Lu3Al5O12 in Ia-3d
functional: r2SCAN
minimum surface energy among terminations of the (001) plane: 1.644 J/m²

monoclinic Sr(C3HO4N4)2·4H2O(110) slab in C2/c
functional: r2SCAN+rVV10
remark: about 0.8 eV more on a face of like energy
semilocal electron affinity χ = E_vac − EC: 4.80 eV
semilocal IP: 7.03 eV